1. unsupported (111) nanosheet comprising 6 cationic layers of orthorhombic Pca21-HfO<sub>2</sub>, polar axis c, with 1 × (OH⁻ added on the positive face and H⁺ added on the negative face), doped with 1 Si for Hf per 45 Å² cell, dopants in the middle layers: LDA on r2SCAN+rVV10 geometries (remark: not checked against measurements) E<sub>sol</sub> (α-cristobalite in, m-HfO<sub>2</sub> out) 1.884 eV per Si
2. a free-standing (101) film of 6 cation layers cut from tetragonal (P42/nmc) Hf0.5Zr0.5O2, indexed on a 3.6 × 3.6 × 5.2 Å cell, Hf and Zr in alternate planes, 1×2 cell, bare, doped with 1 Si for Hf per 90 Å² cell, dopants in the outermost cation layer at the face with the lower vacuum level before doping: r2SCAN+rVV10 (remark: not checked against measurements) E<sub>sol</sub> (α-cristobalite in, m-HfO<sub>2</sub> out) 0.441 eV per Si, Δ(ΔE<sub>vac</sub>) on doping (higher minus lower vacuum-level face of the undoped film) -0.32 eV